Formula	Symmetry	System	Theory	Surface energy [J/m²]
DyCuW2O8	P-1	(001) surface, ending in half a plane of Cu over O	r2SCAN	0.57
Ca2Mg2As3	C2/m	(100) surface, ending in Ca over As	r2SCAN	0.69
copper manganese indium telluride CuMnInTe$_{3}$	#8	(010)-oriented surface, outermost layer CuMnInTe$_{3}$, subsurface CuMnInTe$_{3}$	r2SCAN+rVV10	0.47
C2H10F10N2Np2	C2/c	(10-1) surface, ending in F (out of H2F) over F, 2 H (out of H2F) and F	r2SCAN+rVV10	0.42
SrSe$_{2}$O$_{5}$(001) surface	#2	outermost layer O, subsurface Se	r2SCAN	0.24
Y$_{2}$SiO$_{4}$(CO$_{3}$)	#2	(100)-oriented surface, outermost layer O, subsurface 2 O	r2SCAN	0.94
TaNb11	Immm	(011) surface, ending in half a plane of Nb over Nb, Nb, Nb, Nb, Nb and Ta	r2SCAN	2.54
cubic Ti$_{3}$Sb(100) surface	-	outermost layer a half-occupied layer of Ti, subsurface Ti$_{2}$Sb	r2SCAN	1.64
lanthanum magnesium silicide LaMgSi$_{2}$	#141	(116)-oriented surface, outermost layer Si, subsurface Si and La	r2SCAN	0.96
Ba$_{3}$Nb$_{6}$Si$_{4}$O$_{26}$(10$\bar{1}$0) surface	#189	outermost layer 2 O, subsurface Ba	r2SCAN	1.06
EuAuSb	P63/mmc	(10-12) surface, ending in AuSb over 2 Eu	r2SCAN+rVV10	0.82
manganese rhodium silicide MnRhSi	#62	(001)-oriented surface, outermost layer Mn, subsurface Si	r2SCAN	1.93
intermetallic Sc$_{2}$MgZn$_{3}$(10$\bar{1}$0) surface	#164	outermost layer a half-occupied layer of MgZn, subsurface ScZn	r2SCAN	1.43
Sr5Bi2O2	P4/mmm	(101) surface, ending in half a plane of Bi over Sr	r2SCAN+rVV10	0.75
CdSiP$_{2}$ chalcopyrite(110) surface	-	outermost layer P, subsurface CdSi	r2SCAN	0.81
platinum silicide Pt$_{6}$Si$_{5}$	#11	(10$\bar{1}$)-oriented surface, outermost layer Pt (out of PtSi), subsurface PtSi, Si (out of PtSi) and PtSi	r2SCAN	1.67
bismuth molybdenum oxide BiMoO$_{4}$	#63	(010)-oriented surface, outermost layer a half-occupied layer of O, subsurface MoO	r2SCAN	1.24
gamma-Cu$_{3}$Sn(110) surface	-	outermost layer Cu$_{3}$Sn, subsurface Cu$_{3}$Sn	r2SCAN	0.84
Hf$_{2}$(CN$_{2}$)N$_{2}$(01$\bar{1}$1) surface	#164	outermost layer N, subsurface N and Hf$_{2}$C	r2SCAN	1.06
intermetallic LaRhSn$_{2}$(001) surface	#63	outermost layer LaRhSn$_{2}$, subsurface LaRhSn$_{2}$	r2SCAN	0.97
Mg$_{4}$P$_{6}$N$_{12}$S(110) surface	#217	outermost layer a half-occupied layer of P, subsurface 2 N	r2SCAN	2.59
manganese gallium nitride Mn$_{3}$GaN	#221	(111)-oriented surface, outermost layer a half-occupied layer of N, subsurface Mn$_{3}$Ga	r2SCAN	1.47
Ba2ZnB6O12	P-1	(001) surface, ending in Zn over O	r2SCAN	0.18
MgV$_{4}$O$_{10}$·4H$_{2}$O(010) surface	#2	outermost layer O, subsurface O and H	r2SCAN+U	0.35
tetragonal Rh$_{2}$MnSb(001) surface	-	outermost layer a half-occupied layer of MnSb, subsurface 2 Rh	r2SCAN	1.57
C$_{16}$H$_{12}$MnN$_{2}$O$_{4}$(112) surface	#2	outermost layer H (out of CH), subsurface O (out of OH$_{2}$), N, a half-occupied layer of C, H, 2 H (out of OH$_{2}$), C (out of CH) and C	r2SCAN+rVV10	0.34
palladium oxide PdO$_{2}$	#58	(110)-oriented surface, outermost layer O, subsurface O and 2 Pd	r2SCAN	1.23
Zr$_{4}$CN(110) surface	#109	outermost layer 2 Zr, subsurface CN	r2SCAN	2.45
strontium calcium tin nitride Sr$_{4}$Ca$_{3}$Sn$_{3}$N$_{2}$	#65	(021)-oriented surface, outermost layer a half-occupied layer of Sn, subsurface Sr	r2SCAN	0.85
neodymium platinum antimonide Nd$_{3}$Pt$_{7}$Sb$_{4}$	#12	(100)-oriented surface, outermost layer NdPtSb, subsurface Sb	r2SCAN	0.69
intermetallic La$_{2}$MgCu$_{2}$(100) surface	#127	outermost layer a half-occupied layer of Mg, subsurface Cu	r2SCAN	1.02
C15 HfW$_{2}$(100) surface	#227	outermost layer a half-occupied layer of W, subsurface Hf	r2SCAN	3.40